Simulation summary

[r²SCAN] hexagonal Ir₂Si in P6₃/mmc, no. 194, under 20 GPa: lattice constant a = 4.096 Å, lattice constant c = 5.326 Å, density = 17.70 g/cm³, mean distance to the nearest neighbour = 2.464 Å, shortest distance from Si to its first shell of neighbours = 2.365 Å, longest distance from Si to its first shell of neighbours = 2.365 Å [experiment: Ir2Si (Pnma) at ambient pressure: density = 17.066 g/cm³ (X-ray)]
[RPBE] orthorhombic La₂ScTaO₇ in Cmmm, no. 65 (remark: doubtful: it includes the strain energy of another functional's geometry): energy of formation = -3.05 eV per atom
[r²SCAN] cubic BSb: volume = 18.2 Å³ per atom
[CHGNet 0.3.0 (machine-learned potential)] tetragonal AuPt in P4/mmm, no. 123: lowest optical phonon at the zone centre (negative if imaginary) = 70.67 cm⁻¹
[PET-MAD-S 1.6 (machine-learned potential)] BaCaHf2O6 in Pm, +1.5% uniaxial strain along [010]: volume = 14.3 Å³ per atom
[GGA-PBE] cubic Na₂InGa in F-43m, no. 216: bulk modulus = 23 GPa
[HSE] w-AlN, -1% biaxial strain parallel to (0001): computed band gap = 5.59 eV [experiment: unstrained AlN (hexagonal, P63mc): band gap = 6.28 eV (0 K)]
[GGA-PBEsol] wurtzite InSb, -1.5% biaxial strain parallel to (0001): energy relative to the unstrained cell = 4.614 meV/atom, mean in-plane stress, positive in tension = -1.450 GPa